Calculated properties

hydrogen interstitial near the heterointerface of an amorphous SiO2 film on amorphous InGaZnO4, 4.1 Å inside a-SiO2 from interface 2, coordinated by 1 O (q = +1) or 1 Si (q = -1) / DFT-HSE06 (remark: one site in one model; one charge is only metastable; not converged with the cell's size; this method missed its lab check; includes rebonding) / mass-weighted displacement ΔQ between the charge states (+1/-1) 17.2 amu^½ Å
cubic BAs (F-43m), vacancy of B, net spin 2 μB at charge -1 and 1 μB at charge -2 / DFT-r2SCAN (remark: the spin is unsure) / mass-weighted displacement ΔQ between the charge states (-1/-2) 1.31 amu^½ Å / largest displacement of an atom between the charge states (-1/-2) 0.06 Å
c-elemental silicon, (V(Si) + V(Si)) complex, spin state with total moment 1 μB for defect charge +1 and 0 μB for defect charge 0 / DFT-r2SCAN (remark: may be a broken-symmetry spin state) / mass-weighted displacement ΔQ between the charge states (+1/0) 1.32 amu^½ Å / largest displacement of an atom between the charge states (+1/0) 0.08 Å
beta-trisilicon tetranitride, Bi(Si), spin state with total moment 1 μB for defect charge -2 and 0 μB for defect charge -3 / HISS (remark: it has rearranged away from the named sites) / mass-weighted displacement ΔQ between the charge states (-2/-3) 4.05 amu^½ Å / largest displacement of an atom between the charge states (-2/-3) 0.69 Å
α-aluminium oxide, Sb(Al), μ_tot(q = -3) = 1 μB, μ_tot(q = -4) = 0 μB, q = -4 in a metastable atomic configuration / DFT-HSE06 (remark: one charge is never the lowest (negative U); an unsure charge correction) / mass-weighted displacement ΔQ between the charge states (-3/-4) 2.86 amu^½ Å / largest displacement of an atom between the charge states (-3/-4) 0.23 Å
near-interface V_N in a pseudomorphic Al0.25Ga0.75N/GaN(0001) heterostructure, depth 6.2 Å in GaN, interface 2 = N-polar (000-1) GaN meeting Al0.25Ga0.75N, 4 Ga nearest neighbours / DFT-HSE06 (remark: one site in one model; this method missed its lab check) / mass-weighted displacement ΔQ between the charge states (+3/+1) 7.6 amu^½ Å
hydrogen interstitial near the heterointerface of an amorphous Al2O3 film on amorphous InGaZn4O7, 1.7 Å inside a-InGaZn4O7 from interface 2, coordinated by 1 O (q = +1) or 2 Zn (q = -1) / DFT-HSE06 (remark: one site in one model; one charge is only metastable; the glass itself may hold the carrier; its depth differs with its charge; this method missed its lab check; includes rebonding) / mass-weighted displacement ΔQ between the charge states (+1/-1) 16.1 amu^½ Å
4H-carborundum, Tc(Si), Si_k site, net magnetic moment 2 μB when the charge is +1 and 1 μB when it is 0 / DFT-r2SCAN / mass-weighted displacement ΔQ between the charge states (+1/0) 0.81 amu^½ Å / largest displacement of an atom between the charge states (+1/0) 0.06 Å
monoclinic hafnium dioxide (P2_1/c), O(i), spin state with total moment 0 μB for defect charge +2 and 1 μB for defect charge +1 / DFT-r2SCAN (remark: one charge would lose its carrier to a band) / mass-weighted displacement ΔQ between the charge states (+2/+1) 4.58 amu^½ Å / largest displacement of an atom between the charge states (+2/+1) 0.49 Å
α-germanium, Co(Ge), spin state with total moment 1 μB for defect charge 0 and 2 μB for defect charge -1 / DD-r2SCAN (remark: may be a broken-symmetry spin state; depends on the cell's size) / mass-weighted displacement ΔQ between the charge states (0/-1) 1.63 amu^½ Å / largest displacement of an atom between the charge states (0/-1) 0.06 Å
wurtzite gallium mononitride (P6_3mc), Mn(Ga), spin state with total moment 3 μB for defect charge +1 and 4 μB for defect charge 0 / HISS / mass-weighted displacement ΔQ between the charge states (+1/0) 1.33 amu^½ Å / largest displacement of an atom between the charge states (+1/0) 0.13 Å
tetragonal hafnium(IV) silicate (HfSiO4) (I4_1/amd), P(Si), spin state with total moment 1 μB for defect charge -4 and 0 μB for defect charge -5 / DFT-r2SCAN (remark: it has rearranged away from the named sites; one charge is never the lowest (negative U); an unsure charge correction) / mass-weighted displacement ΔQ between the charge states (-4/-5) 6.08 amu^½ Å / largest displacement of an atom between the charge states (-4/-5) 0.69 Å
wurtzite aluminium nitride (P6_3mc), V(N), spin state with total moment 1 μB for defect charge +2 and 0 μB for defect charge +1 / DFT-r2SCAN / mass-weighted displacement ΔQ between the charge states (+2/+1) 2.61 amu^½ Å / largest displacement of an atom between the charge states (+2/+1) 0.40 Å
InGaZnO4 (P2/m), interstitial O, with its cations ordered, net spin 1 μB at charge -1 and 0 μB at charge -2 / DFT-r2SCAN (remark: one charge is never the lowest (negative U)) / mass-weighted displacement ΔQ between the charge states (-1/-2) 4.05 amu^½ Å / largest displacement of an atom between the charge states (-1/-2) 0.42 Å
hydrogen interstitial near the heterointerface of an amorphous Al2O3 film on amorphous InGa3Zn2O8, 1.4 Å inside a-InGa3Zn2O8 from interface 2, coordinated by 1 O (q = +1) or 2 Ga (q = -1) / DFT-HSE06 (remark: one site in one model; one charge is only metastable; this method missed its lab check; includes rebonding) / mass-weighted displacement ΔQ between the charge states (+1/0) 8.8 amu^½ Å
cubic gallium monophosphide, Au(Ga), spin state with total moment 3 μB for defect charge +1 and 2 μB for defect charge 0 / DD-r2SCAN (remark: the spin is unsure) / mass-weighted displacement ΔQ between the charge states (+1/0) 2.51 amu^½ Å / largest displacement of an atom between the charge states (+1/0) 0.12 Å
zinc-blende indium monophosphide, Au(In), spin state with total moment 3 μB for defect charge +1 and 2 μB for defect charge 0 / HISS (remark: the spin is unsure) / mass-weighted displacement ΔQ between the charge states (+1/0) 2.97 amu^½ Å / largest displacement of an atom between the charge states (+1/0) 0.13 Å
H_i near the Si3N4/Al0.25Ga0.75N interfaces (polar faces of Al0.25Ga0.75N), in Si3N4 (amorphous), d = 5.4 Å from interface 2 with Al0.25Ga0.75N(000-1), N face, bonded to 1 N and to 1 Si in charge states +1 and -1, respectively / DFT-HSE06 (remark: one site in one model; not converged with the cell's size; this method missed its lab check; includes rebonding) / mass-weighted displacement ΔQ between the charge states (+1/-1) 10.5 amu^½ Å
V_N near the interfaces of Si3N4 on polar-terminated GaN, 1.4 Å into amorphous Si3N4 from interface 2 (N face, (000-1), of GaN), site bonded to 3 Si / DFT-HSE06 (remark: one site in one model; not converged with the cell's size; this method missed its lab check; includes rebonding) / mass-weighted displacement ΔQ between the charge states (+1/-1) 11.5 amu^½ Å
zinc-blende GaAs (F-43m), interstitial Ni, net spin 1 μB at charge +1 and 0 μB at charge 0, in a metastable form at charge 0 / HISS / mass-weighted displacement ΔQ between the charge states (+1/0) 10.50 amu^½ Å / largest displacement of an atom between the charge states (+1/0) 1.32 Å
HfZrO4 (Pc), Pt on Hf's site, net spin 1 μB at charge -5 and 0 μB at charge -6 / HISS (remark: it has rearranged away from the named sites; one charge is never the lowest (negative U); an unsure charge correction) / mass-weighted displacement ΔQ between the charge states (-5/-6) 3.48 amu^½ Å / largest displacement of an atom between the charge states (-5/-6) 0.17 Å
H interstitial near where Al2O3 meets the (0001) face of Al0.25Ga0.75N, in a-Al2O3, 2.4 Å from interface 1 with the Ga face (0001) of Al0.25Ga0.75N, relaxed with 1 O bond(s) at charge +1 and 3 Al bond(s) at charge -1 / DFT-HSE06 (remark: one site in one model; its depth differs with its charge; this method missed its lab check; includes rebonding) / mass-weighted displacement ΔQ between the charge states (+1/-1) 9.4 amu^½ Å
monoclinic gallia, Te(O), O site type: 3 × Ga at mean 1.91 Å, spin polarization 1 μB at q = +1 and 0 μB at q = 0 / DFT-HSE06 (remark: one charge is never the lowest (negative U)) / mass-weighted displacement ΔQ between the charge states (+1/0) 3.81 amu^½ Å / largest displacement of an atom between the charge states (+1/0) 0.27 Å
α-quartz silicon(IV) oxide, Mg(Si), spin state with total moment 1 μB for defect charge -1 and 0 μB for defect charge -2 / DFT-r2SCAN / mass-weighted displacement ΔQ between the charge states (-1/-2) 1.41 amu^½ Å / largest displacement of an atom between the charge states (-1/-2) 0.09 Å
near-interface O vacancy at Al2O3 on cation-terminated In0.5Ga0.5As(001), 3.3 Å into the amorphous Al2O3 from interface 2, the lower cation-terminated (001) face of In0.5Ga0.5As against Al2O3, at a site bonded to 3 Al / DFT-HSE06 (remark: one site in one model; one charge is only metastable; a nearby site is lower; a lower state of another sort isn't counted; a lower structure may be missing; this method missed its lab check; includes rebonding) / mass-weighted displacement ΔQ between the charge states (+2/+1) 10.2 amu^½ Å
monoclinic ZrO2 (P21/c), S on O's site, on the O site with 3 Zr neighbours at a mean 2.09 Å, net spin 0 μB at charge +6 and 1 μB at charge +5, in a metastable form at charge +6 / DD-r2SCAN (remark: it has rearranged away from the named sites; one charge is never the lowest (negative U); an unsure charge correction) / mass-weighted displacement ΔQ between the charge states (+6/+5) 10.33 amu^½ Å / largest displacement of an atom between the charge states (+6/+5) 2.03 Å
interstitial O near the interface of amorphous HfO2 on amorphous In3GaZn2O8, 1.8 Å into the amorphous In3GaZn2O8 from interface 1, bonded to 1 Hf + 1 In + 1 O at charge +2, bonded to 2 Hf + 1 Zn at charge -2 / DFT-HSE06 (remark: one site in one model; a metastable level; the glass itself may hold the carrier; its depth differs with its charge; this method missed its lab check; includes rebonding) / mass-weighted displacement ΔQ between the charge states (0/-1) 12.6 amu^½ Å
sinoite (disilicon dinitride oxide), V(O), spin state with total moment 0 μB for defect charge +2 and 1 μB for defect charge +1 / DFT-HSE06 (remark: one charge is never the lowest (negative U)) / mass-weighted displacement ΔQ between the charge states (+2/+1) 4.32 amu^½ Å / largest displacement of an atom between the charge states (+2/+1) 0.52 Å
hydrogen interstitial near the heterointerface of an amorphous Hf0.5Zr0.5O2 film on amorphous SiO2, 0.1 Å inside a-Hf0.5Zr0.5O2 from interface 1, coordinated by 1 O (q = +1) or 1 Hf (q = -1) / DFT-HSE06 (remark: one site in one model; includes a wider rearrangement of the stack; not converged with the cell's size; its depth differs with its charge; this method missed its lab check; includes rebonding) / mass-weighted displacement ΔQ between the charge states (+1/-1) 24.6 amu^½ Å